Calculated properties

Within r²SCAN-L, Pb6S5Te (C2/m, #12) is found to have a calculated energy gap of 0.71 eV. Ta2Sr2O7 (Cmcm, #63) (under +3.38% shear between [100] and [001]) was studied in GGA-PBEsol, where its calculated energy gap equals 2.91 eV. Experiment gives unstrained Ta2Sr2O7 (Cmcm) a band gap of 4.55 eV (powder). Within HSE, SnGaAg2Ba (Imm2, #44) (remark: doubtful: it includes the strain energy of another functional's geometry) is found to have an E_f of -0.37 eV per atom. Within LDA, Ga2In2N3Sb (R3m, #160) (remark: doubtful: it includes the strain energy of another functional's geometry) is found to have an E_f of -0.06 eV per atom. Pb4GeSn3 (Amm2, #38) (biaxial ε∥ = -2.4%, (010) plane) was studied in TASK, where its DOS near EF (about ±0.2 eV) equals 0.128 states/eV per atom. CsRbSn2F6 (Amm2) was studied in r²SCAN, where its E_f equals -2.69 eV per atom. CdRb2GeS4 (I-4, #82) was studied in HSE, where its volume per atom equals 29.1 Å^3/atom. Within SevenNet-l3i5+D3(BJ) (machine-learned potential), La2SeO5 (Aem2) is found to have a volume per atom of 16.6 Å^3/atom. Within PET-OMAD-S (machine-learned potential), Mg4SrAsP7 (P1, #1) is found to have an E_f of -0.51 eV per atom. Sr2Ag2PAs (P-6m2) was studied in PET-MAD-S 1.6+D3(BJ) (machine-learned potential), where its volume per atom equals 23.5 Å^3/atom. Within r²SCAN, Cs2VMnF6 (Fm-3m) (on the lattice of Rb2VMnF6) is found to have a lowest zone-center optical phonon frequency (negative if imaginary) of 88.66 1/cm. ZnPd5Nb (P4/mmm, #123) was studied in PET-OMat-S (machine-learned potential), where its B0 equals 144 GPa. Within PBEsol+DMFT, MoS3 (Imma, #74) (biaxial ε∥ = -2%, (001) plane) is found to have a max. long-lived d moment (PM state) of 0.422 μB, a max. d-shell μ_inst of 1.811 μB and a quasiparticle mass enhancement of 1.310. HfZrC2 (R3m, #160) was studied in TM, where its calculated energy gap equals 0.31 eV. Within GGA-PBEsol, scheelite-type VScO4 (I41/a, #88) (biaxial ε∥ = +2%, (110) plane) is found to have an energy difference ΔE with respect to the unstrained lattice of 3.330 meV atom⁻¹ and an average of the two in-plane principal stresses (tension taken as positive) of 2.610 GPa. In6Ir (P4/mmm, #123) (biaxial ε∥ = +3%, (110) plane) was studied in HSE, where its volume per atom equals 24.7 Å^3/atom. HgCd2MgTe4 (Pm, #6) (under 2 GPa pressure) was studied in HSE, where its d_max from Hg to its first coordination shell equals 2.809 angstrom and its (V − V0)/V0 equals -4.507 %. CoLuSi (P4/nmm, #129) was studied in PET-OMat-S (machine-learned potential), where its lowest zone-center optical phonon frequency (negative if imaginary) equals 100.2 1/cm. Within GGA-PBEsol, Cu2ScLuO2Te2 (P4mm, #99) is found to have a lowest zone-center optical phonon frequency (negative if imaginary) of 48.57 1/cm. rock-salt ZnSe (biaxial ε∥ = +2%, (001) plane) was studied in r²SCAN, where its density equals 6.237 g/cc, its average nearest-neighbor distance equals 2.614 angstrom, its shortest Se nearest-neighbour distance equals 2.614 angstrom, its d_max from Se to its first coordination shell equals 2.711 angstrom and its lattice strain Δd/d0 of the (001) planes equals -1.653 %. As measured, unstrained ZnSe (F-43m) has a density of 5.266 g/cm³. ZnMg3Ge8 (R-3m, #166) was studied in MACE-MPA-0 (machine-learned potential), where its volume per atom equals 20.9 Å^3/atom. In2B2P3Sb (R3m, #160) was studied in GGA-PBEsol, where its second-order elastic constant C33 equals 210.8 GPa, its second-order elastic constant C44 equals 36.21 GPa, its Poisson's ratio (Hill) equals 0.278, its HV (empirical estimate) equals 6.503 GPa, its longitudinal wave speed cL in a polycrystal equals 5.355 km s⁻¹ and its transverse sound velocity vt of the polycrystalline aggregate equals 2.968 km s⁻¹. Within SevenNet-0 (machine-learned potential), ZrTiGe (Pmm2, #25) is found to have a volume per atom of 18.6 Å^3/atom. BAlN2 (R3m, #160) was studied in GGA-PBEsol (remark: without LO-TO splitting), where its top zone-centre optical mode equals 1150 1/cm.